First-principles data

## exchange reaction ScBr<sub>3</sub>(g) + SiH(CH<sub>3</sub>)<sub>3</sub>(g) → ScHBr<sub>2</sub>(g) + SiBr(CH<sub>3</sub>)<sub>3</sub>(g)
PW6B95-D3(BJ)//ωB97X-D3(BJ) results
remark: not checked against measurements
ΔH<sub>rxn</sub> at 298 K: 114.1 kJ/mol

## cubic ordered Mg<sub>0.75</sub>Cd<sub>0.25</sub>Te in P-43m, iridium substituting for magnesium, alloy with an ordered atomic arrangement
r2SCAN+rVV10 with HSE06 band edges results
remark: spin-orbit coupling matters here, and is left out; less sure for a partly filled d or f shell; the host's gap may be too narrow
charge-state transition level (2+/+) referenced to the VBM: 0.36 eV
charge-state transition level (2+/+) under the CBM: 2.39 eV
charge-state transition level (+/0) referenced to the VBM: 0.87 eV
charge-state transition level (+/0) under the CBM: 1.88 eV
charge-state transition level (0/-) referenced to the VBM: 2.08 eV
charge-state transition level (0/-) under the CBM: 0.67 eV

## magnesium aluminum oxide spinel, erbium substituting for magnesium
HSE results
d<sub>min</sub>(Er–O), q = +1: 2.06 Å
off-center displacement of Er (charge state +1): 0.00 Å

## CH<sub>4</sub>* → CH<sub>3</sub>* + H* on Al/Cu-terminated η2-CuAl(001) (axes b < c < a)
r2SCAN+rVV10//rev-vdW-DF2 results
remark: the same calculation in rev-vdW-DF2 missed its lab check
barrier height from the adsorbed reactant to the transition state: 1.44 eV
saddle-point energy with respect to the gaseous reactant: 1.29 eV

## Al7BN8 in Cm, Pt on Al's site, an ordered alloy, on the 4b site with 4 N neighbours at a mean 1.90 Å, with the pure elements as reservoirs
HSE results
remark: a hybrid suits this metal reservoir poorly; not checked against measurements
energy of defect formation with the Fermi level at the gap centre: 6.31 eV
preferred defect charge q with the electron chemical potential at mid-gap: 0.00 e
charge-state +3 formation energy (E<sub>F</sub> at the VB maximum): 2.93 eV
charge-state +1 formation energy (E<sub>F</sub> at the VB maximum): 4.29 eV
charge-state 0 formation energy (E<sub>F</sub> at the VB maximum): 6.31 eV
charge-state -1 formation energy (E<sub>F</sub> at the VB maximum): 8.90 eV

## NbSi2 in P6222, Si migration by the vacancy mechanism, self-diffusion, rich limits set by the pure elements or spontaneous vacancies, ignoring other compounds
RPBE on r2SCAN geometries results
remark: the same calculation in r2SCAN missed its lab check; diffusion in real samples may be far faster
activation energy for diffusion including vacancy formation in the niobium-rich limit: 2.14 eV
activation energy for diffusion including vacancy formation in the silicon-rich limit: 2.93 eV

## gas-phase ionizing electron–Cr(OAc)<sub>3</sub> collision yielding Cr(OAc)<sub>2</sub> + OAc⁺ + 2e (fragment ion rearranged)
PBE0-D3(BJ)//ωB97X-D3(BJ) results
remark: not checked against measurements
thermodynamic threshold energy at 0 K: 11.23 eV

## bare Mo(110), ordered monolayer of the alcohol C10H5F17O (R-OH → RO* + ½ H2, R = 1H,1H,2H,2H-perfluorodecyl), 2.38 molecules per nm², 1 per cell
optB88-vdW on rev-vdW-DF2 geometries results
remark: this kind of calculation missed its lab check; such changes were mostly too negative; noisy by about 0.05 eV
ΔΦ: -0.65 eV

## zincblende AlN with 4.17% of the cations replaced by Si and 4.17% of the anions by C, cell and ions relaxed to zero stress, single Al<sub>46</sub>Si<sub>2</sub>C<sub>2</sub>N<sub>46</sub> SQS cell
LDA results
remark: not checked against measurements
a-axis lattice constant: 4.343 Å

## α-cristobalite SiO2(101) with 4.9 single silanols per nm², gain peak (mostly the O-H stretch of hydrogen-bonded OH bonded to Si) in the infrared difference spectrum (after less before, reacting groups only, field normal to the surface, 20 cm-1 line width) of the step O-Ru(C5H5)* + HCOOH → O-Ru(O2CH)* + CpH (earlier: RuCp2 binds at O-H and loses Cp as CpH), 1.6 nm² cell
r2SCAN+rVV10 results
remark: such values missed their lab check in r2SCAN+rVV10; the product may have lower forms
harmonic normal-mode frequency: 3470 cm^-1

## adsorbed Si<sub>3</sub>H<sub>8</sub> → adsorbed SiH<sub>3</sub>SiH<sub>2</sub>SiH<sub>2</sub> + adsorbed H on Ni/Si-terminated NiSi(111) bearing 1.9 Me-amd ligands per nm², 1.54 nm² cell, Me-amd: N,N'-dimethylacetamidinate
harmonic transition-state theory on r2SCAN+rVV10//rev-vdW-DF2 results
remark: the same calculation in rev-vdW-DF2 missed its lab check on clean surfaces' barriers; the layer rearranges into a higher form than its reference, and a lower one may exist; the search may have missed a lower arrangement of the layer; the saddle is mainly another motion than the bond's breaking; may be too fast, as any rise to the separated fragments isn't counted; a reactant or product has no intact minimum
log10 γ (reaction probability per gas-phase collision with the surface, no blocking by the layer, 300 °C): -4.7

## O vacancy with 2 N in place of 2 O beside it near the interface of amorphous Al2O3 on β-Ga2O3(-201), β-Ga<sub>2</sub>O<sub>3</sub>, d = 1.1 Å from interface 1
HISS results
remark: one site in one model; the defect moves or rebonds away from this site; includes a wider rearrangement of the stack; the same calculation in HSE06 missed its lab check
(+1/0) CTL referenced to the VBM of β-Ga<sub>2</sub>O<sub>3</sub>: 3.38 eV

## amorphous indium gallium zinc oxide with an atomic ratio of In:Ga:Zn = 2:1:3, O atom (neighbours Ga at 1.85 Å (which has 4 O), Zn at 2.06 Å (3 O), In at 2.12 Å (5 O), Zn at 2.16 Å (4 O); 2.47 Å from the defect) at an O vacancy (charge 0; the missing O was bonded to 1 Ga and 2 Zn; nearest metals Ga at 1.4 Å, Zn at 1.5 Å, Zn at 2.1 Å, Zn at 3.1 Å and In at 3.5 Å)
LAK ΔSCF on r2SCAN geometries results
remark: not checked against measurements; a learned potential made the glass
ΔBE(O 1s) relative to the O mean in the defect-free film: 0.16 eV

## sinoite (disilicon dinitride oxide), scandium substituting for silicon, charge 0, spin 1/2, about C1 symmetry, nucleus: O with 2 Si at 1.61 to 1.64 Å, 2.64 Å from the atom with the most spin
HSE results
smallest-magnitude principal value of the ¹⁷O hyperfine tensor: -8.54 MHz
principal component of A(¹⁷O) with the second-largest magnitude: -8.61 MHz
largest-magnitude principal value of the ¹⁷O hyperfine tensor: -22.6 MHz
core contribution to the ¹⁷O Fermi contact term: 3.47 MHz

## vapor-phase NH<sub>3</sub> addition to CrO<sub>2</sub>Cl<sub>2</sub> producing Cr(NH<sub>2</sub>O)(OH)Cl<sub>2</sub>
ωB97X-D3(BJ) results
relative entropy of the step-1-of-2 transition state with respect to the separated reactants at 298 K and 1 bar, triplet pathway: -117.6 J/(mol K)
zero-point contribution to the transition-state enthalpy relative to the separated reactants, triplet path, step 1 of 2: 2.8 kJ/mol

## fluorine incorporated interstitially at the coincidence phase boundary between (111)-oriented NiSi<sub>2</sub> and (111)-oriented cubic (3C) SiC with each terminated by Si, 1 solute per 1.13 nm², 9:13 surface unit cell match, twist angle 13.9°, SiC strain 2.9% and 2.9%
RPBE results
remark: not checked against measurements; an idealized interface, with no sites tried inside the SiC
lowest segregation energy relative to an interstitial site in bulk NiSi<sub>2</sub> (negative = favored): -2.22 eV